Calculated properties

rev-vdW-DF2 predicts that CH2NH adsorbed on Ru/Si-terminated CsCl-type RuSi(110) has a change in zero-point energy upon adsorption of 0.08 eV, a Bader net charge Q_ads of -0.85 e, a work function change upon adsorption at one adsorbate per 0.97 nm² of -0.48 eV and a highest adsorbate normal-mode frequency (harmonic approximation) of 3286 cm-1. rev-vdW-DF2 gives the AlF3 adsorbate on Ir(111) a change in zero-point energy upon adsorption of 0.02 eV, a Bader net charge Q_ads of 0.00 e, a work function change upon adsorption at one adsorbate per 1.03 nm² of 0.69 eV and a highest adsorbate normal-mode frequency (harmonic approximation) of 835 cm-1. rev-vdW-DF2 predicts that Al(CH3)F2 on Al/Ir-terminated IrAl(110) has a change in zero-point energy upon adsorption of 0.02 eV, a Bader net charge Q_ads of -0.28 e, a work function change upon adsorption at one adsorbate per 1.02 nm² of 0.00 eV and a highest adsorbate normal-mode frequency (harmonic approximation) of 3013 cm-1. rev-vdW-DF2 gives CH2NH on Al/Co-terminated CoAl(110) a change in zero-point energy upon adsorption of 0.03 eV, a Bader net charge Q_ads of -0.92 e, a work function change upon adsorption at one adsorbate per 0.91 nm² of -0.68 eV and a highest adsorbate normal-mode frequency (harmonic approximation) of 3360 cm-1. rev-vdW-DF2 predicts that cyclo[C(CH2CH3)CH2CH2CH2CH]* on Rh(111) has a change in zero-point energy upon adsorption of -0.08 eV, a Bader net charge Q_ads of -0.03 e, a work function change upon adsorption at one adsorbate per 1.01 nm² of -1.19 eV and a highest adsorbate normal-mode frequency (harmonic approximation) of 3016 cm-1. rev-vdW-DF2 gives cyclo[CH2CH2CH2CH2CH2] adsorbed on Al-terminated γ-TiAl(110) a change in zero-point energy upon adsorption of 0 eV, a Bader net charge Q_ads of -0.09 e, a work function change upon adsorption at one adsorbate per 1.37 nm² of -0.12 eV and a highest adsorbate normal-mode frequency (harmonic approximation) of 2993 cm-1. rev-vdW-DF2 gives SiCl3N(C(CH3)(NCH3))(CH3) adsorbed on Si-terminated IrSi(011) (axes b < a < c) (remark: a lower, chelated state may have been missed) a change in zero-point energy upon adsorption of 0.05 eV, a Bader net charge Q_ads of -0.09 e, a work function change upon adsorption at one adsorbate per 1.57 nm² of -1.09 eV and a highest adsorbate normal-mode frequency (harmonic approximation) of 3077 cm-1. rev-vdW-DF2 predicts that SiCl4 adsorbed on Ni/Si-terminated NiSi(010) (axes b < a < c) has a change in zero-point energy upon adsorption of 0.02 eV, a Bader net charge Q_ads of -0.05 e, a work function change upon adsorption at one adsorbate per 1.16 nm² of -0.22 eV and a highest adsorbate normal-mode frequency (harmonic approximation) of 593 cm-1. rev-vdW-DF2 predicts that cyclo[C(CHCH3)CHCHCHCH] adsorbed on Mo(110) has a change in zero-point energy upon adsorption of -0.08 eV, a Bader net charge Q_ads of -1.11 e, a work function change upon adsorption at one adsorbate per 1.12 nm² of -0.85 eV and a highest adsorbate normal-mode frequency (harmonic approximation) of 3103 cm-1. rev-vdW-DF2 predicts that tmeda adsorbed on Ni(111) (tmeda: tetramethylethylenediamine) has a change in zero-point energy upon adsorption of 0.05 eV, a Bader net charge Q_ads of 0.08 e, a work function change upon adsorption at one adsorbate per 0.85 nm² of -2.05 eV and a highest adsorbate normal-mode frequency (harmonic approximation) of 3023 cm-1. rev-vdW-DF2 gives O2* on the Ni-terminated δ-Ni2Si(100) surface (axes b < a < c) (remark: some starts fell apart, so it may be short-lived) a change in zero-point energy upon adsorption of 0.04 eV, a Bader net charge Q_ads of -1.25 e, a work function change upon adsorption at one adsorbate per 1.05 nm² of 0.56 eV and a highest adsorbate normal-mode frequency (harmonic approximation) of 630 cm-1. rev-vdW-DF2 predicts that CH3CHCHC(CH3)O on Co/Si-terminated CoSi2(110) has a change in zero-point energy upon adsorption of 0.04 eV, a Bader net charge Q_ads of -1.44 e, a work function change upon adsorption at one adsorbate per 1.21 nm² of -0.47 eV and a highest adsorbate normal-mode frequency (harmonic approximation) of 3037 cm-1. rev-vdW-DF2 gives AlCl2F adsorbed on Al/Ni-terminated NiAl(110) a change in zero-point energy upon adsorption of 0.01 eV, a Bader net charge Q_ads of -0.35 e, a work function change upon adsorption at one adsorbate per 0.94 nm² of 0.58 eV and a highest adsorbate normal-mode frequency (harmonic approximation) of 549 cm-1. rev-vdW-DF2 gives TaCl3 adsorbed on Al-terminated Al3Ta(110) a change in zero-point energy upon adsorption of 0.01 eV, a Bader net charge Q_ads of -1.26 e, a work function change upon adsorption at one adsorbate per 1.4 nm² of 0.44 eV and a highest adsorbate normal-mode frequency (harmonic approximation) of 315 cm-1. rev-vdW-DF2 gives SiH3I adsorbed on Cu(111) a change in zero-point energy upon adsorption of -0.06 eV, a Bader net charge Q_ads of -0.12 e, a work function change upon adsorption at one adsorbate per 0.9 nm² of -0.36 eV and a highest adsorbate normal-mode frequency (harmonic approximation) of 2136 cm-1. rev-vdW-DF2 predicts that CoCp2 adsorbed on Co/Si-terminated CoSi(100) has a change in zero-point energy upon adsorption of 0.08 eV, a Bader net charge Q_ads of 0.26 e, a work function change upon adsorption at one adsorbate per 1.56 nm² of -1.31 eV and a highest adsorbate normal-mode frequency (harmonic approximation) of 3157 cm-1. rev-vdW-DF2 gives Al(Me-amd)I2 on Al3Sc(111) terminated by both Al and Sc (Me-amd: N,N'-dimethylacetamidinate) (remark: an adsorbate has partly split; some starts fell apart, so it may be short-lived) a change in zero-point energy upon adsorption of 0 eV, a Bader net charge Q_ads of -0.80 e, a work function change upon adsorption at one adsorbate per 1.16 nm² of -0.35 eV and a highest adsorbate normal-mode frequency (harmonic approximation) of 3047 cm-1. rev-vdW-DF2 gives CH4* on Si-terminated TiSi2(021) (C49 phase, cell with a < c < b) a change in zero-point energy upon adsorption of 0.02 eV, a Bader net charge Q_ads of -0.02 e, a work function change upon adsorption at one adsorbate per 1.36 nm² of -0.03 eV and a highest adsorbate normal-mode frequency (harmonic approximation) of 3056 cm-1. rev-vdW-DF2 predicts that the CH2NH adsorbate on Pt(111) has a change in zero-point energy upon adsorption of 0.09 eV, a Bader net charge Q_ads of -0.14 e, a work function change upon adsorption at one adsorbate per 1.29 nm² of -0.61 eV and a highest adsorbate normal-mode frequency (harmonic approximation) of 3336 cm-1. rev-vdW-DF2 gives the RuO2 adsorbate on Ru(10-15) a change in zero-point energy upon adsorption of 0.04 eV, a Bader net charge Q_ads of -1.02 e, a work function change upon adsorption at one adsorbate per 1.35 nm² of 0.23 eV and a highest adsorbate normal-mode frequency (harmonic approximation) of 615 cm-1. rev-vdW-DF2 predicts that atomic Br adsorbed on Si-terminated hexagonal MoSi2(10-11) (remark: the surface itself rearranges) has a change in zero-point energy upon adsorption of 0.02 eV, a Bader net charge Q_ads of -0.56 e, a work function change upon adsorption at one adsorbate per 1.07 nm² of -0.16 eV and a highest adsorbate normal-mode frequency (harmonic approximation) of 154 cm-1. rev-vdW-DF2 gives CH3CH2CH3/θ-CuAl2(001) (Al-terminated) a change in zero-point energy upon adsorption of 0 eV, a Bader net charge Q_ads of -0.07 e, a work function change upon adsorption at one adsorbate per 1.46 nm² of -0.11 eV and a highest adsorbate normal-mode frequency (harmonic approximation) of 2998 cm-1. rev-vdW-DF2 predicts that surface-bound RuCl4 on aluminum-terminated RuAl(100) has a change in zero-point energy upon adsorption of 0.04 eV, a Bader net charge Q_ads of -2.73 e, a work function change upon adsorption at one adsorbate per 1.07 nm² of 1.18 eV and a highest adsorbate normal-mode frequency (harmonic approximation) of 294 cm-1. rev-vdW-DF2 predicts that SiHBr3 adsorbed on the Si-terminated HfSi(210) surface (b < c < a) (remark: some starts fell apart, so it may be short-lived) has a change in zero-point energy upon adsorption of -0.04 eV, a Bader net charge Q_ads of -1.02 e, a work function change upon adsorption at one adsorbate per 1.07 nm² of 0.40 eV and a highest adsorbate normal-mode frequency (harmonic approximation) of 1404 cm-1. rev-vdW-DF2 gives SiF4 on Si/Ti-terminated Ti5Si3(0001) (remark: the program warned about an electronic state) a change in zero-point energy upon adsorption of -0.02 eV, a Bader net charge Q_ads of -1.25 e, a work function change upon adsorption at one adsorbate per 1.44 nm² of 0.54 eV and a highest adsorbate normal-mode frequency (harmonic approximation) of 859 cm-1. rev-vdW-DF2 gives CH3NCH2 adsorbed on Hf/N-terminated HfN(100) (remark: the program warned about an electronic state) a change in zero-point energy upon adsorption of -0.01 eV, a Bader net charge Q_ads of -1.09 e, a work function change upon adsorption at one adsorbate per 1.03 nm² of 0.33 eV and a highest adsorbate normal-mode frequency (harmonic approximation) of 2941 cm-1. rev-vdW-DF2 predicts that the CH3CH2I adsorbate on Co(0001) has a change in zero-point energy upon adsorption of -0.01 eV, a Bader net charge Q_ads of 0.07 e, a work function change upon adsorption at one adsorbate per 0.85 nm² of -1.21 eV and a highest adsorbate normal-mode frequency (harmonic approximation) of 3045 cm-1.